Calculated properties

α-cristobalite SiO2(101) with 4.9 single silanols per nm², etch step (*O)3SiH + HCl(g) → (*O)3SiCl + H2(g) (HCl replacing H), 1.63 nm² cell
functional: r2SCAN+rVV10
remark: not checked against measurements
E_ads of the reactant (negative if bound): -0.49 eV
reaction energy ΔE_r (free reactants → free products): -0.95 eV
reaction energy ΔE_r (free reactants to adsorbed products, desorption excluded): -1.02 eV
E_des of the gaseous product: 0.07 eV

otherwise hydrogen-terminated Si(110) surface, reaction BH3(g) → BH2* + H* (dissociative adsorption; BH2 goes to the Ge atom and H to the Si atom) at two bonded surface atoms (bare Si and bare Ge), lateral cell area of 1.25 nm²
functional: HSE06-D3(BJ)//r2SCAN+rVV10 with a CCSD(T) cluster correction
remark: not checked against measurements
reactant adsorption energy (negative if bound): -1.45 eV
overall reaction energy, from the separated reactants to the product: -1.87 eV

otherwise H-terminated Si(001)-(2×1) with rebonded SB steps, reaction PH3(g) → PH2* + H* (dissociative adsorption) at the two atoms of the upper terrace's last dimer (bare Si and bare Si), lateral cell area of 4.73 nm²
functional: rev-vdW-DF2//r2SCAN+rVV10
remark: not checked against measurements
reactant adsorption energy (negative if bound): -0.84 eV
overall reaction energy, from the separated reactants to the product: -2.16 eV

otherwise H-terminated Ge(001)-(2×1), reaction SiH3CH3(g) → SiH3* + CH3* (dissociative adsorption) at the two atoms of one dimer (bare Ge and bare Ge), lateral cell area of 2.56 nm²
functional: RPBE//r2SCAN+rVV10
remark: not checked against measurements
reactant adsorption energy (negative if bound): 0.17 eV
overall reaction energy, from the separated reactants to the product: -0.78 eV